Q: What does r²SCAN give for Zr4C3Te2 (P63/mmc)?
A: The ΔE$_{f}$ is -0.78 eV/atom.

Task: estimate the r²SCAN+rVV10 result for Ni$_{22}$Ge$_{7}$S$_{4}$ (Cm, no. 8).
Answer: ΔE$_{f}$ -0.28 eV/atom

Q: What does r²SCAN give for Al$_{13}$Ta$_{2}$Hf$_{2}$NaSi (P4/nmm, no. 129)?
A: The ΔE$_{f}$ is -0.35 eV/atom.

Task: estimate the r²SCAN result for CaBa$_{3}$O$_{4}$ (Amm2, no. 38).
Answer: ΔE$_{f}$ -2.77 eV/atom

Q: What does r²SCAN give for Zn$_{8}$Mg$_{30}$Li$_{2}$O$_{39}$ (P$\bar{4}$m2, no. 115)?
A: The ΔE$_{f}$ is -2.62 eV/atom.

Task: estimate the r²SCAN result for HgCd2ZnO4 (Pmn21).
Answer: ΔE$_{f}$ -1.06 eV/atom

Task: estimate the GGA-PBEsol result for PdHf8C4Br8 (P3m1).
Answer: ΔE$_{f}$ -1.10 eV/atom

Task: estimate the r²SCAN result for CaHf15O31 (P1).
Answer: ΔE$_{f}$ -3.74 eV/atom